Within r2SCAN+rVV10, the reaction C-H* + RuO4 → C-(RuO4·H)* at a full inhibitor layer of HCOOH (bound by HCOOH + OH* → CHO2* + H2O; 1.4 per nm²) on amorphous SiO2 with a methylated surface, used as a model of SiOCH, having 2.8 Si-CH3 and 1.4 OH per square nanometer (1.45 nm² supercell) (remark: one patch of a glass that a learned potential made; the slab may have a lower form) is found to have a Bader charge of the reacting C atom at the transition state of -0.84 e and a Bader charge of the reacting H atom at the transition state of 0.45 e.